First-principles data

Within HSE06 ΔSCF on r2SCAN+rVV10 geometries, a C atom (in C4H10AlO4; bonded to 3 H and C; one of 2 alike) of the adsorbed product of the step O-AlMe(OiPr)* + O3 → O-AlMe(OCMe2-OOOH)* (earlier: AlMe2(OiPr) monomer binds at O-H and loses Me as CH4) on hydroxylated alpha-phase Al2O3 (0001) with 15.3 × 10¹⁴ bridging OH groups per cm² (surface coverage 0.73 nm⁻²) (remark: its lab check passed, but had no case like this; the product may have lower forms) is found to have a binding energy Eb of the carbon 1s level with respect to the vacuum level of the surface without adsorbates (calibrated to one measured line) of 289.03 eV.
An In atom (bonded to 5 O; 3.17 Å from the defect) at interstitial H (charge -1; as a hydroxyl; nearest metals In at 2.6 Å, In at 2.8 Å, In at 2.8 Å, In at 2.8 Å and In at 3.2 Å) in non-crystalline In-Zn oxide of metal composition In:Zn = 2:1 was studied in DFT-r2SCAN (remark: such values missed their lab check, which had only other elements; a learned potential made the glass; it may ionize in a larger cell; metals trap two of the electrons, and in HSE06 such forms are almost never as stable as charge +1; includes a lasting rearrangement of the glass), where its quadrupole coupling constant C_Q of ¹¹⁵In equals 171 MHz and its electric-field-gradient (EFG) asymmetry η equals 0.86.
hydrolysis of the Si–N bond in the SiCN cluster model Si(OH)3-N(CH3)SiH3 by H2O in aqueous solution (associative pathway in pure water, 3 extra explicit H2O) was studied in ωB97M-V/SMD//B3LYP-D4 (remark: this method missed its lab check), where its electronic energy ΔE of the prereaction complex referenced to the free reactants equals -42.4 kJ/mol, its ΔE_elec of TS1 (Si-O formation) vs. separated reactants equals 20.7 kJ/mol, its ΔE_elec of the intermediate (adduct) vs. separated reactants equals 9.9 kJ/mol, its ΔEel(TS2, Si–N cleavage + 3 H transfers) vs. separated reactants equals 29.8 kJ/mol and its product complex (PC) electronic energy relative to infinitely separated reactants equals -74.4 kJ/mol.
Within rev-vdW-DF2//r2SCAN+rVV10, the reaction H(g) → H(surface) on initially bare Si0.5Ge0.5(100), with buckled dimers (p(2×2)), after adsorbing 3.3 H per nm² (1.23 nm² cell) (remark: r2SCAN+rVV10 missed its lab check on metals; one random arrangement of the alloy) is found to have an average reaction energy from zero to this coverage of -3.07 eV.